Simulation summary

We ran DFT (r2SCAN) on TaVMn2 (P4/mmm) and found that its lightness (L*) is 83, its a* (CIELAB colour) is 1, its CIELAB b* is 0.00 and its C* value in CIELAB color space is 1.
When VCoNiZn (P4mm) is calculated with DFT (r2SCAN) (remark: elastically unstable), the single-crystal elastic constant C11 is 201 GPa, the single-crystal elastic constant C12 is 207 GPa, the single-crystal elastic constant C13 is 150 GPa, the single-crystal elastic constant C33 is 225 GPa, the single-crystal elastic constant C44 is 104 GPa and the single-crystal elastic constant C66 is 136 GPa.
We ran DFT (r2SCAN) on CrNi2Ir2 (Immm) and found that its plasma frequency is 3.91 eV, its √⟨v_F²⟩ is 2.48 ×10⁵ m/s, its ρλ is 8.77 ×10⁻¹⁶ Ω m², its plasma frequency along the direction where it is lowest is 3.48 eV, its maximum plasma energy ħω_p is 4.43 eV and its ρλ product along the best axis is 7.28 ×10⁻¹⁶ Ω m².
When LiPd5Tl2 (I4/mmm) is calculated with DFT (r2SCAN), the worst-axis ρ0λ is 16.5 ×10⁻¹⁶ Ω m².
When C16H10N2OS (P-1) is calculated with r²SCAN + spin-orbit coupling, the spin splitting ΔEVB is 0.00 meV, the valence-band spin-splitting constant is 0.00 eV Å, the conduction-band spin splitting is 0.00 meV and the linear spin-splitting coefficient of the conduction band is 0.00 eV Å.
We ran hybrid DFT (HSE06) on GdYS2F2 (P4mm) and found that its theoretical minimum direct band gap is 2.25 eV.
When PmSeCl (P21/m) is calculated with r²SCAN+rVV10, the average electron effective mass is 1.20 mₑ.
We ran DFT (r2SCAN) on Zr2CBi (R-3m) and found that its mean Bader atomic volume of zirconium is 14.5 Å^3, its mean Bader atomic volume of carbon is 15.7 Å^3 and its mean Bader atomic volume of bismuth is 31.4 Å^3.
When CsAg2P6O18 (C2/m) is calculated with DFT (r2SCAN), the closest P–O contact distance is 1.47 angstrom, the closest Ag–O contact distance is 2.05 angstrom and the closest Cs–O contact distance is 3.28 angstrom.
We ran r²SCAN+rVV10 on Cs2ReO3Cl3 (Pnma) and found that its energy separation between the two highest valence bands is 0.00 eV.
When SrCaMnO4 (I4mm) is calculated with r²SCAN+U, the separation of the two highest valence bands in the VBM spin channel is 0.05 eV.
When Sc5Ni (C2/m) is calculated with DFT (r2SCAN), the normalized volume derivative of the magnetic moment, (V/M)(dM/dV) is 1.03 and the hydrostatic bulk modulus is 63.1 GPa.
We ran DFT (r2SCAN) on A15 Nb3Si (Pm-3n) and found that its lightness (L*) is 80, its a* (CIELAB colour) is -2, its CIELAB b* is 4 and its C* value in CIELAB color space is 5.
When Ni3VTe2S2 (Cmm2) is calculated with DFT (r2SCAN), the per-atom electron population of the occupied Ni(3d) states is 8.8, the occupied Ni 3d band centre relative to EF is -1.83 eV, the per-atom electron population of the occupied V(3d) states is 4.1, the occupied V 3d band centre relative to EF is -2.34 eV, the per-atom electron population of the occupied Te(5s) states is 1.8 and the occupied Te 5s band centre relative to EF is -11.78 eV.
When Ti2NiGa (P4/mmm) is calculated with DFT (r2SCAN), the magnetization is 0.033 T and the P(EF) is 5 %.
We ran DFT (r2SCAN) on monoclinic RhBi2 and found that its interband ε2 at 0.5 eV is 44, its interband ε2 at 0.75 eV is 42, its interband ε2 at 1 eV is 36, its interband ε2 at 1.25 eV is 30, its interband ε2 at 1.5 eV is 28 and its interband ε2 at 2 eV is 30.
When La4AgIn3 (P4/mmm) is calculated with DFT (r2SCAN), the atomic volume is 30 A^3/atom.
We ran r²SCAN+rVV10 on Sr2Pd3Bi4 (I4/mmm) and found that its DOS at EF with SOC is 0.40 per eV per atom.
We ran DFT (r2SCAN) on FeRuIrGa (F-43m) and found that its real permittivity ε′ at 633 nm is 13 and its Im(ε) at 633 nm is 29.
When AgGe4Te5 (I4/mmm) is calculated with r²SCAN+rVV10, the interband ε2 at 3 eV is 12 and the interband ε2 at 5 eV is 2.4.
When SrInSe2 (P1) is calculated with r²SCAN+rVV10, the mean Bader atomic volume of strontium is 20.5 Å^3, the mean Bader atomic volume of indium is 25.7 Å^3 and the mean Bader atomic volume of selenium is 39.8 Å^3.
When Ca3Pd8Ag (R3m) is calculated with DFT (r2SCAN), the plasma frequency is 3.56 eV, the √⟨v_F²⟩ is 3.99 ×10⁵ m/s, the ρλ is 16.5 ×10⁻¹⁶ Ω m², the plasma frequency along the direction where it is lowest is 3.21 eV, the maximum plasma energy ħω_p is 3.72 eV and the ρλ product along the best axis is 15.5 ×10⁻¹⁶ Ω m².
We ran r²SCAN+rVV10 on CdSb2S3Br2 (C2/m) and found that its formation energy relative to the convex hull is 6 meV atom⁻¹, its cohesive energy (E_coh) is 2.98 eV atom⁻¹, its density is 4.80 g/cm³ and its E_form (SOC) is -0.587 eV atom⁻¹.
We ran r²SCAN+rVV10 on RaSr3I8 (R-3m) and found that its electric field gradient Vzz at Ra is 10.4 ×10²¹ V/m², its electric field gradient asymmetry η at the radium nucleus is 0.00, its electric field gradient Vzz at Sr is 2.24 ×10²¹ V/m², its electric field gradient asymmetry η at the strontium nucleus is 0.41, its absolute value of eQV_zz/h at the strontium nucleus is 16.5 MHz and its highest-frequency Sr NQR line is 2.71 MHz.
We ran DFT (r2SCAN) on CaCoZnP (P4/nmm) and found that its density of states at the Fermi energy is 0.44 per eV per atom.
We ran DFT (r2SCAN) on Cu5Zn (C2/m) and found that its mean Bader atomic volume of copper is 11.8 Å^3 and its mean Bader atomic volume of zinc is 11.8 Å^3.
When LaPdPtAl (R3m) is calculated with DFT (r2SCAN), the DOS at EF with SOC is 0.51 per eV per atom.
When CuSe6Cl2 (P-1) is calculated with r²SCAN+rVV10, the electron effective mass along an axis tilted 14 degrees from [10−1] is 2.7 mₑ, the electron effective mass along an axis tilted 16 degrees from [1−10] is 4.1 mₑ and the electron effective mass along an axis tilted 32 degrees from [111] is 13 mₑ.
We ran DFT (r2SCAN) on ZrFeCo (Imma) and found that its magnetization is 0.75 T and its P(EF) is -14 %.
When TaNi2Se2S (P21/m) is calculated with r²SCAN+rVV10, the absolute value of eQV_zz/h at the sulfur nucleus is 12.5 MHz and the highest-frequency S NQR line is 6.54 MHz.
We ran DFT (r2SCAN) on Sc3CoZn (Fmmm) (remark: metallic, and in good metals electrons carry most of the heat) and found that its bulk/shear modulus ratio is 3.08, its compressional wave velocity is 4.83 km s⁻¹, its shear-wave speed cs is 2.30 km s⁻¹, its average sound velocity is 2.58 km s⁻¹, its characteristic Debye temperature Θ is 291 K and its glass limit of κ_lat is 0.75 W m-1 K-1.
When HfNbMn (Imma) is calculated with r²SCAN + spin-orbit coupling, the magneto-crystalline anisotropy energy density K_MCA is 1.19 MJ/m³ and the MAE is 0.40 meV per magnetic atom.